a-Si₃N₄ with 4.3 NH₂/nm² and 4.3 NH/nm², Zr atom (bonded to 4 N, and to N of the surface) of intact adsorbed Zr(NMe2)4, coverage 0.86 × 10¹⁴ cm⁻²; r2SCAN ΔSCF on r2SCAN+rVV10 geometries (remark: not checked against measurements; one small patch, and a learned potential made the glass; the surface is metastable, as it has a lower form; partly dissociated, with a bond stretched by over 18%; a bond of the surface opens; less sure for a transition metal in a compound); core-level Zr 3d5/2 binding-energy shift (relative to Zr bonded to 4 N in gaseous Zr(NMe2)4) -0.24 eV; initial-state part of the Zr 3d5/2 shift (relative to Zr bonded to 4 N in gaseous Zr(NMe2)4) 0.66 eV; final-state (screening) part of the Zr 3d5/2 shift (relative to Zr bonded to 4 N in gaseous Zr(NMe2)4) -0.90 eV
amorphous indium gallium zinc oxide with an atomic ratio of In:Ga:Zn = 1:1:4, Zn atom (bonded to 4 O and 2 H; to 4 O without the defect; 1.79 Å from the defect) at an O vacancy holding two H (charge 0; as two H on metals; the missing O was bonded to 2 Ga and 1 Zn; nearest metals Zn at 1.9 Å, Ga at 1.9 Å, Ga at 2.1 Å, Ga at 3.0 Å and Ga at 3.1 Å); r2SCAN (remark: not checked against measurements; a learned potential made the glass; includes a lasting rearrangement of the glass; with the core hole its sign may differ); initial-state Zn 1s core-level binding energy shift relative to the Zn average in the defect-free film 0.47 eV; initial-state ΔBE(Zn 1s) vs. the same atom without the defect 0.40 eV
cubic PdAl (No. 198), randomly placed Pd atoms on Al sites, Al-site fraction 12%, overall site fraction 6.2/100; PBEsol; r.m.s. atomic displacement √⟨u²⟩ relative to the lattice sites 0.12 Å; largest principal strain against the perfect crystal at equal volume (in any cell, uncertain by up to 2 points) 0.7 %
V_O with added Cl near the a-SiO₂/a-InGaZnO₄ interface, a-InGaZnO₄ side of interface 2, d = 1.2 Å; HISS (remark: one site in one model; shallow levels aren't counted); lowest-formation-energy charge state across the whole amorphous InGaZnO₄ band gap 1 e
polar Pca2₁ phase of HfO₂ with 6.25 cat.% Y and 6.25 cat.% Ta, 0 GPa, one Hf₂₈Y₂Ta₂O₆₄ quasirandom supercell, spatially uniform +P to −P switching, cross-plane oxygen motion through Pbcm; r2SCAN (remark: not checked against measurements); polarization switching barrier 173.2 meV per formula unit; relative energy of the reversed state (initial state = 0, dopants not redistributed) 0.4 meV per formula unit; spontaneous polarization P_s (half the switched charge along c) 69.4 μC/cm²
H-transfer step from adsorbed CH₂NH to the Mo(111) surface, CH₂NH* → CHNH* + H*; harmonic transition-state theory on RPBE//rev-vdW-DF2; log10 of the forward rate constant in s⁻¹ at 200 °C 8.1; log10 of the forward rate constant in s⁻¹ at 300 °C 8.9; log10 of the forward rate constant in s⁻¹ at 400 °C 9.6; 300 °C reverse rate constant per site at unit coverages, log10(k/s⁻¹) 8.6; log10 of the probability of reaction per surface impingement from the gas at 300 °C 0.0
α-cristobalite SiO2(101) with 4.9 single silanols per nm², Zr atom (in C4H13N2OZr; bonded to 2 N and O, and to 2 O of the surface) of the adsorbed product of the step O-Zr(NMe2)3* + H2O → O-Zr(NMe2)2(OH)* + HNMe2 (earlier: Zr(NMe2)4 binds at O-H and loses NMe2 as HNMe2), coverage 0.61 per nm²; HSE06 ΔSCF on r2SCAN+rVV10 geometries (remark: its lab check passed, but had no case like this; its calibration, in a metal, may not carry over; the product may have lower forms; less sure for a transition metal in a compound); Zr 3d5/2 BE (vs. E_vac of the adsorbate-free surface, one-point calibration to experiment) 187.06 eV
a-Al₂O₃ (7.2 OH/nm²), MoCl5 adsorbed on a full inhibitor layer of hexanethiol (bound by HexSH + OH* → C6H13S* + H2O; 4.5 per nm²), 1.11 nm² periodic slab model; rev-vdW-DF2//r2SCAN+rVV10 (remark: not checked against measurements; one patch of a glass that a learned potential made; the adsorbed precursor has a lower state, perhaps behind a barrier; the slab has a lower form); ΔE_ads for the molecularly adsorbed state (negative = stable) -0.49 eV